Simulation summary

| Crystal | Case | Theory | Remark | Hf 4f7/2 BE (vs. E_vac of the adsorbate-free surface, one-point calibration to experiment) [eV] |
|---|---|---|---|---|
| bare (001) surface of monoclinic HfO2 | surface Hf atom (bonded to 4 O and 2 H, and to Si of the adsorbate; 0.8 Å below the adsorbate-free surface's top heavy atom) beside intact adsorbed trisilylamine, surface coverage 0.95 nm⁻² | r²SCAN ΔSCF on r²SCAN+rVV10 geometries | its lab check passed, but had no case like this; the surface is metastable, as it has a lower form; its calibration, in a metal, may not carry over; at best metastable, as a reacted form is lower; a bond of the surface opens; less sure for a transition metal in a compound | 21.98 |